Calculated properties

- monoclinic CuPt₅ [No. 12]: r²SCAN density of states within about 0.2 eV of the Fermi energy 1.105 states/eV per atom
- FeSi2 [P4/mmm], (110) surface, 7.6 Å film: optB86b-vdW density of states within about 0.2 eV of the Fermi energy 0.644 states/eV per atom
- rhombohedral Sc₂GeTe [No. 160], (112̄0) facet, t_film = 9.9 Å: GGA-PBEsol density of states within about 0.2 eV of the Fermi energy 0.516 states/eV per atom
- B31 NiSi: r2SCAN+rVV10 density of states within about 0.2 eV of the Fermi energy 0.265 states/eV per atom
- Nb2W3Mo4 [P-3m1]: r2SCAN+SOC density of states within about 0.2 eV of the Fermi energy 0.428 states/eV per atom
- Ti4CuAl3 [R3m]: r²SCAN density of states within about 0.2 eV of the Fermi energy 0.734 states/eV per atom
- FeB-type TiB, (110) facet, t_film = 6.8 Å: MVS density of states within about 0.2 eV of the Fermi energy 0.566 states/eV per atom
- Ti5Ge [Cmmm]: r2SCAN+SOC density of states within about 0.2 eV of the Fermi energy 0.939 states/eV per atom